Computed values

the reaction RuOF* → RuO* + F* on Ru(0001) precovered with 5.9 N per nm², 1.02 nm² cell
functional: RPBE//rev-vdW-DF2
remark: this method puts whole depositions too far uphill
ΔE_rxn (species adsorbed separately): -0.25 eV

the reaction MoOBr* → MoBr* + O* on Mo(110)
functional: optB88-vdW//rev-vdW-DF2
remark: this method puts whole depositions too far uphill
ΔE_rxn (species adsorbed separately): -0.06 eV